| compound | symmetry | case | method | remark | net moment [μB/atom] | experiment |
|---|---|---|---|---|---|---|
| Ta2MnRu | P4/mmm | - | SOGGA | - | 0.03 | - |
| MnAg2 | C2/m | +1.5% biaxial strain in the (010) plane | BLYP | - | 0.00 | - |
| Fe₃Co₄Pt₃ | P3m1, No. 156 | - | DFT-LDA | - | 1.51 | - |
| MnFe3PtNi | Pmm2 | at 2.5 GPa | DFT (PBEsol) | doubtful | 0.94 | - |
| Mn₂Zn₂N | P4/mmm, No. 123 | - | DFT-LDA | doubtful | 0.79 | - |
| Sc6Ru4FeCo | P4/mmm | +3% uniaxial strain along [100], other dimensions held | optB88-vdW | - | 0.11 | - |
| Pb₂VO₄ | I4/mmm, No. 139 | lattice fixed to that of Ba₂VO₄ | PBEsol+SOC | - | 0.13 | - |
| CsRbMnF₅ | Pmmm, No. 47 | - | r2SCAN meta-GGA | - | 0.50 | - |
| B2 CoFe | - | - | WC | - | 2.23 | saturation moment per atom 2.4 μB (nearly complete atomic order) |
| CoNi₂Hg | P4/mmm, No. 123 | lattice fixed to that of CoNi₂Zn | MS-B86bl | - | 0.69 | - |
| Fe₂AgGa₃ | P4/mmm, No. 123 | lattice fixed to that of Fe₂AgAl₃ | DFT (PBEsol) | - | 0.12 | - |
| Ba₃FeSn₂O₉ | P3̄m1, No. 164 | ε_[112̄0] = -1.6%, uniaxial | optPBE-vdW | - | 0.27 | - |
| UCoAl₄ | P6̄2m, No. 189 | +3% strain along [0001], no Poisson relaxation | DFT (PBEsol) | - | 0.30 | - |
| CoNiAg14 | Cmmm | - | DFT (PBEsol) | - | 0.09 | - |
| InGaCrAlO₆ | R3, No. 146 | magnetic ordering: UUD | PBEsol+U | - | 0.10 | - |
| UPt2In | I4/mmm | +3% biaxial strain in the (001) plane, other dimensions held | HSE06 hybrid DFT | - | 0.00 | - |
| Co₂GaGe | Fm3̄m, No. 225 | - | WC | - | 0.29 | - |
| CoPd5 | R32 | -3% biaxial strain in the (0001) plane | DFT (PBEsol) | - | 0.63 | - |
| LiLa₂FeO₆ | R3̄, No. 148 | ε_biax = -2% in the (112̄0) plane | HSEsol | not the ground state | 0.30 | - |
| Ba₃Ni₂O₆ | I4/mmm, No. 139 | ε_biax = -0.8% in the (100) plane | r2SCAN meta-GGA | - | 0.18 | - |
| BaSrLaFeO₆ | F4̄3m, No. 216 | - | TM | not the ground state | 0.30 | - |
| NbRuCoIr | F-43m | - | r2SCAN meta-GGA | - | 0.75 | - |
| CoRu₅Sn₆ | C2/m, No. 12 | ε_biax = -1.2% in the (001) plane | PBEsol+SOC | doubtful | 0.16 | - |
| RuCo₃Cu | R3m, No. 160 | - | DFT (PBEsol) | - | 0.92 | - |
| PtV₂SnS₈ | P2/m, No. 10 | - | BEEF-vdW | doubtful: it relaxed to a cell whose proportions differ from the given one's by over 8% | 0.15 | - |
| Cu2Sb-type MnAlGe | P4/nmm | +1% uniaxial strain along [100] | DFT-LDA | - | 0.65 | unstrained MnAlGe (Cu2Sb type, P4/nmm): saturation moment per atom 0.567 μB (spontaneous moment) |
| rosiaite-type NiSb₂O₆ | - | at 4.5 gigapascals | HSE06 hybrid DFT | - | 0.22 | - |
| Sc4RhCo2Hg | R-3m | +2.4% biaxial strain in the (0001) plane, other dimensions held | HSE06 hybrid DFT | - | 0.34 | - |
| Cs3RbIr2Cl2Br10 | Pmm2 | at 8 GPa | BEEF-vdW | doubtful: the smearing may have much effect on the result | 0.10 | - |
| MoO₂ | Pa3̄, No. 205 | - | optB88-vdW | - | 0.59 | - |
| IrNi₅CuPd | Immm, No. 71 | - | r2SCAN meta-GGA | doubtful | 0.51 | - |
| Co₄SiGe | Pmn2₁, No. 31 | - | TASK | - | 0.53 | - |